DFT results

Crystal & Space group & System & Theory & Result \\
\hline
ordered WS$_{1.5}$Se$_{0.5}$ & P$\bar{6}$m2, #187 & $\mathrm{As_{S}}$ center (site 3 of 3), 1 of 18 replaced & PBE+D3(BJ) & lattice constant a 3.192 Å; lattice constant c 24.47 Å; mean distance from the doped site to its 3 nearest neighbours 2.543 Å; change in volume per atom 0.024 % \\
Cu$_2$ZnO$_4$ & Fddd, #70 & $\mathrm{Ga_{Zn}}$ center, 1 of 4 replaced & DFT-PBEsol & lattice constant a 7.661 Å; lattice constant b 7.685 Å; lattice constant c 10.34 Å; mean distance from the doped site to its 4 nearest neighbours 1.872 Å; change in volume per atom -0.214 % \\